one Co interstitial in carbon-doped oxide (SiCOH) with one in four bridges being CH₂ (charge q = 0, average of all cells) was studied in DD-PBE0 on r²SCAN geometries (remark: not checked against measurements; the glass is a bond-switching model; an electronic state is unsure), where its Em (10 Å, from lowest-energy site) equals 2.47 eV.

an extra Zn atom in amorphous SiBCN with 8% H (charge 0, mean over cells) was studied in r2SCAN (remark: not checked against measurements; the glass is a bond-switching model; the guest binds to a flaw of the glass in some cells), where its Em (10 Å, from lowest-energy site) equals 3.26 eV.

Within HSE06 on r²SCAN geometries, a single Cu interstitial in silicon-rich amorphous SiN:H with 13% H content (charge q = +1, average of all cells) (remark: not checked against measurements; the glass is a bond-switching model; a lower path may be missing) is found to have an Em (10 Å, from lowest-energy site) of 1.67 eV.

Within PBEsol on r²SCAN geometries, one Mn interstitial in carbon-doped oxide (SiCOH) with one in four bridges being CH₂ (charge q = +1, average of all cells) (remark: not checked against measurements; the glass is a bond-switching model; an electronic state is unsure; a lower path may be missing) is found to have an Em (10 Å, from lowest-energy site) of 0.79 eV.